{"formula": "rhombohedral GaInO₄Zn", "sg": "R3m", "case": "O vacancy, ordered structure, O site coordinated by 1 Zn and 3 In, +2 charge state, electron-phonon scattering neglected, defect concentration 1×10²⁰ cm⁻³", "xc": "r²SCAN + T-matrix and Boltzmann transport", "remark": "this method missed its lab check on dopants that give free carriers; the defect's scattering is probably a little low; the real, disordered material conducts heat much less well; a lower structure may have been missed; this charge state may not be the stable one", "mean phonon-defect scattering rate (0.5 THz) [ns⁻¹]": 0.034, "mean phonon-defect scattering rate (1 THz) [ns⁻¹]": 0.58, "mean phonon-defect scattering rate (1.5 THz) [ns⁻¹]": 3.6, "mean phonon-defect scattering rate (2 THz) [ns⁻¹]": 15, "mean phonon-defect scattering rate (3 THz) [ns⁻¹]": 54, "mean phonon-defect scattering rate (4 THz) [ns⁻¹]": 61}
{"formula": "Si", "case": "O-Al pair (Oᵢ–Al_Si), charge 0, spin 1/2, about Cs symmetry, nucleus: O with 1 Si at 1.61 Å and 1 Al at 1.69 Å, part of the defect, 2.86 Å from the atom with the most spin", "xc": "PBEsol on HSE06 geometries", "remark": "this charge is never the stable one; probably depends on the cell's size; sensitive to the k-mesh", "quadrupole coupling eQVzz/h of ¹⁷O [MHz]": -3.00, "net spin on the atom (in its Voronoi cell) [electrons]": 0.013}
{"formula": "an isolated pair of neutral Y and Ir atoms", "case": "lowest electronic state found", "xc": "scalar-relativistic r²SCAN", "highest occupied orbital energy (0.8 Å apart) [eV]": -2.90, "highest occupied orbital energy (0.9 Å apart) [eV]": -3.21, "highest occupied orbital energy (1 Å apart) [eV]": -3.30, "highest occupied orbital energy (1.1 Å apart) [eV]": -3.29, "highest occupied orbital energy (1.2 Å apart) [eV]": -3.27, "highest occupied orbital energy (1.3 Å apart) [eV]": -3.28}
{"formula": "Mo lattice-matched in-plane to an Au(111) substrate", "case": "2 monolayers", "xc": "r²SCAN+rVV10", "work function [eV]": 4.22, "shortest distance from the first layer to substrate Au [Å]": 2.82, "Bader charge per atom of the first layer [e]": 0.33, "magnitude of the top layer's Hirshfeld spin moment per atom [μB]": 0.00, "top layer's d-band centre relative to the Fermi level [eV]": -0.12}
{"formula": "gaseous [Ta(NMe2)5]2", "xc": "PBE0-D3(BJ)", "dipole moment [D]": 1.18, "HOMO energy [eV]": -5.43, "theoretical HOMO-LUMO gap [eV]": 5.11, "zero-point energy [kJ/mol]": 2157.1, "standard entropy at 298 K [J/(mol K)]": 1154, "harmonic wavenumber of the strongest infrared band [cm-1]": 991}
{"formula": "Hf(NEtMe)4 adsorbed on α-cristobalite SiO2(101) with 4.9 single silanols per nm²", "case": "adsorbed without dissociation, 0.61/nm²", "xc": "RPBE-D3//r²SCAN+rVV10", "remark": "the same calculation in r2SCAN+rVV10 missed its lab check; at best metastable, as a reacted form is lower in r2SCAN+rVV10", "adsorption energy (negative if bound) [eV]": -1.01}
{"formula": "amorphous In-Ga oxide (In:Ga = 2:1)", "case": "O atom (bonded to 3 In; to 3 In and 1 Ga without the defect; 1.54 Å from the defect) at interstitial H (charge +1; as a hydroxyl; nearest metals Ga at 2.3 Å, Ga at 2.5 Å, In at 2.7 Å, In at 3.1 Å and In at 3.3 Å)", "xc": "r2SCAN", "remark": "such values missed their lab check; a learned potential made the glass; includes a lasting rearrangement of the glass; the sign means little, as η is near 1", "quadrupole coupling C_Q of ¹⁷O [MHz]": 2.20, "field-gradient asymmetry η": 0.97}
{"formula": "Si(CH₃)₂(OH)* → Si(CH₃)₂* + OH* on Mo(110)", "xc": "harmonic transition-state theory on r²SCAN+rVV10//rev-vdW-DF2", "remark": "the same calculation in rev-vdW-DF2 missed its lab check on barriers", "log10 of the forward rate constant in s⁻¹ (200 °C)": 8.2, "log10 of the forward rate constant in s⁻¹ (300 °C)": 9.1, "log10 of the forward rate constant in s⁻¹ (400 °C)": 9.8, "log10 of the backward rate constant in s⁻¹ (300 °C, per site at unit coverages)": 6.6}
{"formula": "gaseous FeI3", "case": "name: iron triiodide", "xc": "ωB97X-D3(BJ)", "zero-point energy [eV]": 0.061}
{"formula": "hexagonal CaCdSn", "sg": "P6̄2m", "case": "r²SCAN geometry", "xc": "PBEsol", "product ρλ of resistivity and mean free path (constant mean free path, along a) [×10⁻¹⁶ Ω m²]": 61.0, "product ρλ of resistivity and mean free path (constant mean free path, along c) [×10⁻¹⁶ Ω m²]": 80.1, "product ρλ of resistivity and mean free path (constant mean free path, from the conductivity's mean over directions) [×10⁻¹⁶ Ω m²]": 66.2}
{"formula": "hydroxylated monoclinic ZrO2(-111), with 4.5 bridging OH per nm²", "case": "reaction O-H* + Hf(NMe2)4 → O-Hf(NMe2)3* + HNMe2 (Hf(NMe2)4 = tetrakis(dimethylamido)hafnium) at a full inhibitor layer of bis(dimethylamino)dimethylsilane (bound by SiMe2(NMe2)2 + H* → SiC4H12N* + C2H7N; 2.3 per nm²), 1.33 nm² cell, gas at 10 Pa", "xc": "transition-state theory on ωB97M-V//r²SCAN+rVV10", "remark": "not checked against measurements; from a constrained structure, not a true saddle; the reference layer relaxed to a lower form; with estimated vibrations", "log10 of the rate constant of the reaction from the adsorbed state in s⁻¹ (250 °C)": -42.2}
{"formula": "gaseous Ti(iBu)(OMe)3", "xc": "PBE0-D3(BJ)", "dipole moment [D]": 1.67, "HOMO energy [eV]": -6.69, "theoretical HOMO-LUMO gap [eV]": 6.15, "zero-point energy [kJ/mol]": 645.0, "standard entropy at 298 K [J/(mol K)]": 573, "harmonic wavenumber of the strongest infrared band [cm-1]": 1206}
{"formula": "Al,Ti-codoped polar orthorhombic (Pca2_1) HfO₂ with Al on 12.5% and Ti on 6.25% of the cation sites and compensating vacancies on 3.12% of the O sites", "case": "σ = 0, Hf₂₆Al₄Ti₂O₆₂ SQS (one configuration), homogeneous P reversal through Pbcm, O anions traversing the metal planes", "xc": "r²SCAN+rVV10", "remark": "not checked against measurements; the polar phase is strongly distorted", "switching barrier [meV per formula unit]": 168.0, "energy of the reversed state relative to the start, with the dopants left in place [meV per formula unit]": 38.1, "spontaneous polarization (half the charge switched along c) [μC/cm²]": 84.2}
{"formula": "amorphous Ga-Zn oxide (Ga:Zn = 1:2)", "case": "O atom (neighbours Zn at 1.88 Å (which has 4 O), Zn at 1.98 Å (4 O), Ga at 2.09 Å (4 O), Zn at 2.10 Å (4 O); 3.03 Å from the defect) at an O vacancy (charge +1; the missing O was bonded to 1 Ga and 3 Zn; nearest metals Ga at 1.9 Å, Zn at 2.2 Å, Zn at 2.3 Å, Zn at 2.5 Å and Zn at 3.5 Å)", "xc": "r2SCAN", "remark": "a learned potential made the glass; it may ionize in a larger cell; this form is never the stable one in HSE06", "net s spin on the atom (in its PAW sphere) [electrons]": 0.010, "net p spin on the atom (in its PAW sphere) [electrons]": 0.041}
{"formula": "tetragonal B₂GeIr₅Mg₂", "sg": "P4/mbm", "case": "r²SCAN geometry", "xc": "LAK + Boltzmann transport with a constant relaxation time", "remark": "the same calculation in r2SCAN missed its lab check on Hall coefficients for a constant mean free path; a component's sign depends on the scattering that is assumed; so anisotropic that a polycrystal's value can lie far from the mean", "ordinary weak-field Hall coefficient at 295 K (negative if electron-like) (field along a) [×10⁻¹⁰ m³/C]": 2.86, "ordinary weak-field Hall coefficient at 295 K (negative if electron-like) (field along c) [×10⁻¹⁰ m³/C]": 7.67, "ordinary weak-field Hall coefficient at 295 K (negative if electron-like) (averaged over directions) [×10⁻¹⁰ m³/C]": 4.46}
{"formula": "the reaction Ni(Me-amd)* → Ni* + Me-amd* on Si-terminated NiSi2(111)", "case": "Me-amd: N,N'-dimethylacetamidinate", "xc": "rev-vdW-DF2", "remark": "this method puts whole depositions too far uphill", "reaction energy (each species adsorbed separately) [eV]": 0.41}
{"formula": "amorphous In-Ga mixed oxide with a molar In-to-Ga ratio of 1:1", "case": "O atom (bonded to 3 In; 3.18 Å from the defect) at an O vacancy (charge +2; the missing O was bonded to 2 In and 1 Ga; nearest metals In at 2.1 Å, In at 2.4 Å, Ga at 2.6 Å, Ga at 3.6 Å and In at 3.7 Å)", "xc": "LAK on r²SCAN geometries", "remark": "such values missed their lab check; a learned potential made the glass; includes a lasting rearrangement of the glass", "quadrupole coupling C_Q of ¹⁷O [MHz]": 4.48}
{"formula": "pristine AlN (101̄0) facet", "case": "C atom (bonded to 3 H and In, and to Al of the surface; one of 2 alike) of intact adsorbed InMe3, surface concentration Γ = 1.08 nm⁻²", "xc": "r²SCAN on r²SCAN+rVV10 geometries", "remark": "partly dissociated, with a bond stretched by over 18%; at best metastable, as a reacted form is lower", "Bader charge of C (ground state) [e]": -0.72, "Bader charge of C (with the core hole, counting its charge) [e]": -1.37, "adsorbate's gain of Bader electrons with the core hole (which overstates the charge transfer)": 0.21}
{"formula": "4H-CSi", "case": "vacancy-Ga pair (V_C–Ga_Si), hk configuration, Si(h) and C(k) sites, total magnetic moment 0 μ_B for q = +1 and 1 μ_B for q = 0", "xc": "HSE06", "remark": "such values missed their lab check", "relaxation energy (charge +1, from the geometry of charge 0) [eV]": 0.51, "Huang Rhys factor (charge +1, from the geometry of charge 0)": 11, "effective phonon energy (charge +1, along the +1/0 configuration coordinate) [meV]": 42, "relaxation energy (charge 0, from the geometry of charge +1) [eV]": 0.46, "Huang Rhys factor (charge 0, from the geometry of charge +1)": 10, "effective phonon energy (charge 0, along the +1/0 configuration coordinate) [meV]": 41}
{"formula": "amorphous HfO₂ surface bearing 6.7 OH groups per nm²", "case": "reaction SiMe(NMe2)3 → SiMe(NMe2)2* + NMe2* (SiMe(NMe2)3 = tris(dimethylamino)(methyl)silane), 1.19 nm² surface unit cell", "xc": "r²SCAN+rVV10", "remark": "one patch of a glass that a learned potential made", "Bader charge of the reacting Hf atom at the transition state [e]": 2.69, "Bader charge of the reacting O atom at the transition state [e]": -1.49, "Bader charge of the reacting Si atom at the transition state [e]": 3.11, "Bader charge of the reacting N atom at the transition state [e]": -1.25}
{"formula": "reaction RuCl₄* + Al* → RuCl₃* + AlCl* on the Ru(0001) surface", "xc": "rev-vdW-DF2", "remark": "this method missed its lab check; further bonds break past the saddle", "activation barrier from the separately adsorbed reactants [eV]": 0.32}
{"formula": "zinc-blende Ge₀.₅Si₀.₅", "case": "As-for-Si substitution", "xc": "DD-RSH-CAM", "remark": "this method missed its lab check", "highest stable charge [e]": 1, "lowest stable charge [e]": 0.00}
{"formula": "coherent Hf/TiC(100) film-substrate system, with Hf strained to the bare substrate", "xc": "RPBE", "remark": "the same calculation in r2SCAN+rVV10 missed its lab check on wetting", "energy per atom to add monolayer 1 from the unstrained bulk metal (negative if it wets) [eV]": 0.22, "energy per atom to add monolayer 2 from the unstrained bulk metal [eV]": -0.21, "energy per atom to add monolayer 3 from the unstrained bulk metal [eV]": 0.16, "change in surface energy from the first monolayer, against the bulk metal [J/m²]": 0.38, "binding energy per atom of the first monolayer against free atoms (positive if bound) [eV]": 5.67}
{"formula": "gaseous Ru(PF3)4", "xc": "ωB97M-V//PBE0-D3(BJ)", "energy of the triplet relative to the singlet [kJ/mol]": 43.1}